Computed values

compound & space group & system & method & remark & result \\
\hline
CaIrB(100) & No. 12 & film 3.5 angstroms in thickness & HSE & - & work function 3.81 eV \\
Pb₇SnS₆Se₂ & No. 2 & bismuth substitutional on lead (next to 5 S and 1 Se), 1 of 14 replaced & MS2 & doubtful: it includes the strain energy of another functional's geometry & energy of substitution 0.98 eV \\
FrNaH2 & P4/nmm & neutral H interstitial, 32-atom cell & GGA-PBEsol & doubtful: the cell's symmetry or starting geometry may have kept it from a lower structure & net spin magnetization integrated over the cell 1 μ_B; highest spin moment of any atom 0.557 μ_B \\
TaPdZn2 & P4/mmm & (110) surface, 4.1 Å film & r2SCAN+SOC & doubtful: the k-mesh, or the interpolation on it, may be too coarse & density of states within about 0.2 eV of the Fermi energy 0.651 states/eV per atom \\